InS (R3m, rhombohedral) by PBE+D3(BJ) -> calculated band gap 0.75 eV [experimental value: InS (β, orthorhombic, Pnnm): band gap = 2.07 eV (indirect)]
SiSn (Imm2, orthorhombic), (001) biaxial strain, ε = +1.2% by GFN1-xTB (tight binding) -> energy relative to the unstrained cell 1.880 meV/atom, mean in-plane stress, positive in tension 0.923 GPa
LaZnSbO (P4/nmm, tetragonal) by MACE-MPA-0 (machine-learned potential) -> volume 21.5 Å³/atom
h-BN (P63/mmc), -1% biaxial strain in the (0001) plane by GLLB-SC -> calculated band gap 6.45 eV [experimental value: unstrained BN (hexagonal, P63/mmc): band gap = 6.4 eV (approximate)]
NaHgBr2 (R-3m, rhombohedral) by PBEsol (remark: doubtful: it relaxed to a cell whose proportions differ from the given one's by over 8%; without LO-TO splitting) -> highest zone-center phonon 157 cm-1
KAlTi2O6 (Amm2, orthorhombic) by PBEsol -> density 2.684 g/cm³, mean distance to the nearest neighbour 1.859 Å, lattice constant a 6.849 Å, lattice constant b 5.476 Å, lattice constant c 8.505 Å, mean distance from the Ti site to its 4 nearest neighbours 1.838 Å
MgPbO2 (P4mm, tetragonal) by rev-vdW-DF2 (remark: doubtful) -> hole mass (harmonic mean over directions) 1.232 m_e
SnPbHf2O6 (Amm2, orthorhombic) by PBEsol -> calculated smallest direct gap 2.411 eV
ScZrRu3Ni3 (P-4m2, tetragonal), under an applied pressure of 5 GPa by PBEsol -> density of states within about 0.2 eV of the Fermi level 0.993 states/eV per atom
CdMnSSe (R3m), +2% biaxial strain in the (0001) plane, other dimensions held by PBEsol -> calculated band gap 0.00 eV
B3PAs2 (Imm2, orthorhombic), (100) biaxial strain, ε = +1.6% by mBJ -> calculated smallest direct gap 2.306 eV
HfTi2NbSi8 (Amm2), +4.5% biaxial strain in the (001) plane by r²SCAN+rVV10 -> density of states within about 0.4 eV of the Fermi level 0.338 states/eV per atom
TiWCo3Al3 (P-4m2) by PET-OMat-S (machine-learned potential) -> bulk modulus 155 GPa
Fe3PtPdNi (Amm2, orthorhombic), +0.8% [100] uniaxial strain by PBE -> volume 13.2 Å³/atom
RuRhCo2 (Cmmm, orthorhombic), (001) biaxial strain, ε = +0.8% by PBE -> calculated band gap 0.00 eV
Cu2ZnGeSe4 (I-4), -1.5% biaxial strain in the (100) plane by CHGNet 0.3.0 (machine-learned potential) -> energy relative to the unstrained cell 0.762 meV/atom, mean in-plane stress, positive in tension -0.380 GPa